[PET-MAD, by classical dynamics] Li3O4Sb in P2/c, element: Li, temperature: 600, vacancies: 2: log₁₀ Dtr of Li (or upper bound) at 600 K for a vacancy fraction of 2% on its sublattice (universal-potential MD) = -7.60 cm²/s, log σ_ion (or upper bound) for Li from uMLIP MD at T = 600 K and 2% Li-site vacancy concentration = -2.27 S/cm, activation energy for Li diffusion with 2% Li vacancies from MD with a universal potential = 0.35 eV